First-principles data

We ran DFT (r2SCAN) on Zn diffusion via vacancies in NbC (Fm-3m) (substituting for Nb, as a complex with a vacant Nb site) and found that its Bader atomic charge of zinc in the transition-state configuration is 0.91 e, its magnetic moment of Zn at the transition state is 0 Bohr magnetons, its V_rel (saddle point) is 4.0 Å^3, its nearest zinc-carbon distance at the transition state is 2.01 Å and its nearest zinc-niobium distance at the transition state is 2.60 Å. When a pair made of As on the Ga site and a Zn dopant on a Ga site in GaAs (charge +1, atom: Zn with 4 As at 2.42 to 2.48 Å, part of the defect) is calculated with DFT (r2SCAN), the ground-state partial charge on zinc from Bader analysis is 0.55 e. When a surface Zn atom (bonded to 3 S, and to Br of the adsorbate; 0.1 Å below the adsorbate-free surface's top heavy atom) beside reacted HBr (split into Br (on Zn) and H (on S)) on bare zinc-blende ZnS(110) (coverage 0.82 per nm²) is calculated with r2SCAN on r2SCAN+rVV10 geometries (remark: other products may be lower), the Bader effective charge of zinc in the ground state is 0.96 e and the final-state Bader charge of Zn, including the core-hole charge is 1.45 e.